an O vacancy near the interface of orthorhombic Hf0.5Zr0.5O2(100) on amorphous Al2O3, 0.0 Å into the amorphous Al2O3 from interface 1 | HISS (remark: one site in one model; the glass itself may hold the carrier; the same calculation in HSE06 missed its lab check) | ε(0/-1) above the valence band of orthorhombic-phase Hf0.5Zr0.5O2 6.00 eV
O vacancy close to the o-Hf0.5Zr0.5O2(100)/a-SiO2 heterointerface, 1.8 Å beyond interface 1, inside orthorhombic Hf0.5Zr0.5O2 | TASK (remark: one site in one model; one charge is only metastable; the defect moves or rebonds away from this site; the same calculation in HSE06 missed its lab check) | ε(+2/+1) above the valence band of orthorhombic-phase Hf0.5Zr0.5O2 5.52 eV